{"compound": "ScGaAl", "space_group": "No. 187", "method": "HSE06", "average DOS within approximately ±0.4 eV of the Fermi level [states/eV per atom]": 0.294}
{"compound": "Mg₃WPt₁₂", "space_group": "No. 123", "method": "MS-PBEl", "average DOS within approximately ±0.4 eV of the Fermi level [states/eV per atom]": 0.663}
{"compound": "Sc₂Cu₅NiGe", "space_group": "No. 8", "method": "LDA", "average DOS within approximately ±0.4 eV of the Fermi level [states/eV per atom]": 0.491}
{"compound": "La₆GeAs₃S₂", "space_group": "No. 2", "system": "substitutional P on the As site (site 2 of 2), on 1 of 9 sublattice sites", "method": "SG4", "average DOS within approximately ±0.4 eV of the Fermi level [states/eV per atom]": 0.304}
{"compound": "Sr2MgRh4As3", "space_group": "C222", "system": "Sn substituting for As (4-fold site), 1 in 9", "method": "HSE06", "average DOS within approximately ±0.4 eV of the Fermi level [states/eV per atom]": 0.300}
{"compound": "VNi₂Si₃", "space_group": "No. 115", "system": "substitutional Mo on the vanadium site, on 1 of 4 sublattice sites", "method": "r²SCAN", "average DOS within approximately ±0.4 eV of the Fermi level [states/eV per atom]": 0.588}
{"compound": "Sc₄Mn₄PbSi₃", "space_group": "No. 107", "method": "r2SCAN+rVV10", "average DOS within approximately ±0.4 eV of the Fermi level [states/eV per atom]": 0.639, "spin polarization near the Fermi level [%]": -18.89, "highest spin magnetic moment among all atomic sites [μB]": 3.773, "formation energy referenced to the P4/nmm phases of ScMnPb and ScMnSi [meV per atom]": 64.47}
{"compound": "Y₂IrIn", "space_group": "No. 123", "system": "neutral vacancy on the Ir sublattice, 32-atom simulation cell", "method": "HSE06", "average DOS within approximately ±0.4 eV of the Fermi level [states/eV per atom]": 0.421}
{"compound": "Ta₂Nb₃Fe", "space_group": "No. 8", "method": "PBEsol", "average DOS within approximately ±0.4 eV of the Fermi level [states/eV per atom]": 0.874, "spin polarization near the Fermi level [%]": 1.07, "modulus of rigidity (Hill average) [GPa]": 62.96, "isotropic Young's modulus in the Voigt–Reuss–Hill (VRH) scheme [GPa]": 171.2, "Γ-point frequency of the computational cell's topmost phonon branch [cm⁻¹]": 241.2, "highest spin magnetic moment among all atomic sites [μB]": 0.449}
{"compound": "HfRuRhIn", "space_group": "No. 216", "method": "optPBE-vdW", "average DOS within approximately ±0.4 eV of the Fermi level [states/eV per atom]": 0.203}
{"compound": "Ta₄MoS₃Se₇", "space_group": "No. 8", "system": "substitutional I on the S site (site 3 of 3), on 1 of 9 sublattice sites", "method": "BEEF-vdW", "average DOS within approximately ±0.4 eV of the Fermi level [states/eV per atom]": 0.539}
{"compound": "Zr2AsN", "space_group": "P4/mmm", "method": "r²SCAN", "average DOS within approximately ±0.4 eV of the Fermi level [states/eV per atom]": 0.445, "Γ-point frequency of the computational cell's topmost phonon branch [cm⁻¹]": 352.4}
{"compound": "ScCo₂ZnGe₂", "space_group": "No. 164", "system": "substitutional Cd on the Zn site, on 1 of 6 sublattice sites", "method": "WC", "average DOS within approximately ±0.4 eV of the Fermi level [states/eV per atom]": 0.683}
{"compound": "Ba₂Zn₂Al", "space_group": "No. 12", "system": "substitutional Au on the Zn site (9-fold site), on 1 of 12 sublattice sites", "method": "PBEsol", "average DOS within approximately ±0.4 eV of the Fermi level [states/eV per atom]": 0.772}
{"compound": "MgCuIn₄", "space_group": "No. 140", "method": "HSE03", "average DOS within approximately ±0.4 eV of the Fermi level [states/eV per atom]": 0.277}
{"compound": "ZrAuCu4", "space_group": "F-43m", "method": "LAK", "remark": "doubtful: the average over energy may be far from the value at the Fermi level itself, and can even change the other way", "average DOS within approximately ±0.4 eV of the Fermi level [states/eV per atom]": 0.426}
{"compound": "Y4InS3", "space_group": "I4/mmm", "method": "HSE06", "average DOS within approximately ±0.4 eV of the Fermi level [states/eV per atom]": 0.231, "modulus of rigidity (Hill average) [GPa]": 49.17, "isotropic Young's modulus in the Voigt–Reuss–Hill (VRH) scheme [GPa]": 122.1, "elastic stiffness c11 [GPa]": 186.9, "elastic stiffness c12 [GPa]": 24.22, "elastic stiffness c13 [GPa]": 22.72}
{"compound": "V2WNi", "space_group": "P4/mmm", "method": "PBEsol", "average DOS within approximately ±0.4 eV of the Fermi level [states/eV per atom]": 1.181}
{"compound": "MgYSn₂", "space_group": "No. 123", "system": "neutral Mg antisite on the Sn site, 32-atom simulation cell", "method": "PBEsol", "average DOS within approximately ±0.4 eV of the Fermi level [states/eV per atom]": 0.479}
{"compound": "Pd₉CuZn₂", "space_group": "No. 123", "system": "substitutional Al on the Zn site, on 1 of 8 sublattice sites", "method": "r2SCAN+SOC", "average DOS within approximately ±0.4 eV of the Fermi level [states/eV per atom]": 0.800}
{"compound": "CoIn6", "space_group": "P4/mmm", "system": "Ge substituting for In (site 2 of 3), 1 in 24", "method": "r²SCAN", "average DOS within approximately ±0.4 eV of the Fermi level [states/eV per atom]": 0.579}
{"compound": "Rh₃PtGa₂", "space_group": "No. 10", "method": "optB86b-vdW", "average DOS within approximately ±0.4 eV of the Fermi level [states/eV per atom]": 0.715}
{"compound": "AuSb₃Se₃", "space_group": "No. 11", "system": "substitutional Bi on the Sb site (next to 2 Au and 3 Se), on 1 of 12 sublattice sites", "method": "HISS", "average DOS within approximately ±0.4 eV of the Fermi level [states/eV per atom]": 0.267}
{"compound": "Mg₂La₃Ga₉", "space_group": "No. 12", "system": "neutral Mg antisite on the Ga site (3-fold site), 28-atom simulation cell", "method": "AM05", "average DOS within approximately ±0.4 eV of the Fermi level [states/eV per atom]": 0.389}